(1 0 1) Ta$_5$W$_4$B$_2$ surface (space group Cmmm) / r2SCAN / work function: 4.68 eV
LaAsSe (space group Pnma) / r2SCAN+rVV10 / calculated band gap: 0.59 eV
LaIn$_3$S$_6$ (space group P2$_1$/m) / strained cells' stresses (r2SCAN) / longitudinal modulus, as AMSET was given it: 105 GPa
RbBaTiNbO$_6$ (space group P4mm) / r2SCAN+rVV10 / formation energy: -3.11 eV per atom
(1 0 0) LaInBiAs surface (space group P2$_1$/m) / r2SCAN+rVV10 / surface energy: 0.74 J/m²
(1 1 2) NbRhGe surface (space group Pnma) / r2SCAN+rVV10 / work function: 4.70 eV
CsCl-type CaPd / r2SCAN / formation energy: -0.66 eV per atom
MgAlSiP$_3$ (space group C222), temperature: 300 / Boltzmann equation in r2SCAN / mean lattice thermal conductivity in r2SCAN at 300 K: 34.6 W/(m K) / lattice thermal conductivity in its worst direction at 300 K by the Boltzmann equation in r2SCAN: 30.69 W/(m K) / ratio of the best direction's lattice thermal conductivity to the worst's at 300 K by the Boltzmann equation in r2SCAN: 1.28 / mean width of the phonons, as a share of their frequency, at 300 K by the Boltzmann equation in r2SCAN: 0.42 % / share of the lattice thermal conductivity that is tunnelling between modes at 300 K by the Boltzmann equation in r2SCAN: 0.80 %
Tl2AgBrCl2 (space group Pnma) / Meep, on r2SCAN with the gap of HSE06 / wire-grid extinction ratio at 193 nm: 36.0 dB / wire-grid transmittance at 193 nm: 24 %
Al2VS4 (space group P-3m1), temperature: 300 / Boltzmann equation in r2SCAN+rVV10 / mean width of the phonons, as a share of their frequency, at 300 K by the Boltzmann equation in r2SCAN: 0.70 % / share of the lattice thermal conductivity that is tunnelling between modes at 300 K by the Boltzmann equation in r2SCAN: 0.00 %
NaBO2 (space group R-3c) / r2SCAN / electronic permittivity: 2.37 / lowest optical vibration at Γ: 60 cm⁻¹ / highest vibration at Γ, with the longitudinal shift: 1582 cm⁻¹
Ir$_3$Ga$_2$S$_2$ (space group R$\bar{3}$m) / r2SCAN+rVV10 / volume: 15.9 Å³ per atom
NaBiGeS4 (space group P4/nnc) / r2SCAN+rVV10 / formation energy: -0.60 eV per atom
Li$_3$B$_2$C$_6$ (space group P6/mmm) / r2SCAN / magnetic moment: 0.00 μB per atom
Zn2InOF5 (space group Cmmm) / r2SCAN+rVV10, without spin-orbit coupling, over all directions / electron effective mass: 0.39 electron masses
(0001) ScNb$_3$O$_6$ surface (space group P6$_3$22) / r2SCAN / surface energy: 1.61 J/m²
TaV2O4F2 (space group P42/mnm), (101) surface / r2SCAN / surface energy: 1.05 J/m²
CsGaP$_2$ (space group P2$_1$), temperature: 300 / Boltzmann equation in r2SCAN / mean lattice thermal conductivity at 300 K by the Boltzmann equation in r2SCAN: 1.74 W/(m K) / lattice thermal conductivity in its worst direction at 300 K by the Boltzmann equation in r2SCAN: 0.80 W/(m K) / ratio of the best direction's lattice thermal conductivity to the worst's at 300 K by the Boltzmann equation in r2SCAN: 2.81 / mean width of the phonons, as a share of their frequency, at 300 K by the Boltzmann equation in r2SCAN: 1.42 % / share of the lattice thermal conductivity that is tunnelling between modes at 300 K by the Boltzmann equation in r2SCAN: 2.44 %
TmTa$_2$B$_6$ (space group P6/mmm) / r2SCAN / coherence length without defects in r2SCAN: 1586 nm / London penetration depth without defects in r2SCAN: 36 nm / product of λ and the phonons' mean square energy in r2SCAN: 934 meV² / logarithmic mean energy of the phonons that couple in r2SCAN: 28.8 meV
NaTlAl$_2$(CN$_2$)$_4$ (space group P2$_1$2$_1$2) / r2SCAN / formation energy: -0.45 eV per atom
ZrTe$_2$ (zirconium ditelluride) (space group R$\bar{3}$m) / r2SCAN+D4 / shear modulus: 11 GPa / Young's modulus: 29 GPa
MnSi3P5 (space group P1) / r2SCAN, of the electrons alone, at long wavelengths / birefringence: 0.515 / refractive index: 4.225
MnV2F6 (space group C2/m), temperature: 300 / Boltzmann equation in the hybrid HSE06 (remark: without scattering by spins) / mean lattice thermal conductivity at 300 K by the Boltzmann equation in HSE06: 9.10 W/(m K) / lattice thermal conductivity in its worst direction at 300 K by the Boltzmann equation in HSE06: 4.41 W/(m K) / ratio of the best direction's lattice thermal conductivity to the worst's at 300 K by the Boltzmann equation in HSE06: 3.51
GaAlO$_3$ (space group Pnma) / r2SCAN / magnetic moment: 0.00 μB per atom